| compound | symmetry | functional | calculated lowest direct bandgap [eV] | experimental value |
|---|---|---|---|---|
| InGaO3 | R-3 | HSE06@PBE | 3.171 | InGaO3 (β-Ga2O3 type, C2/m): band gap = 3.3 eV (approximate) |